DFT results

HfAl (Cmcm, orthorhombic), 0.2 at.% excess Al
functional: RPBE + dilute-defect thermodynamics
remark: the same calculation in r2SCAN missed its lab check on diffusion in compounds
apparent activation energy for b-axis diffusion at 300 °C, Al interstitial mechanism, formation plus migration: 3.87 eV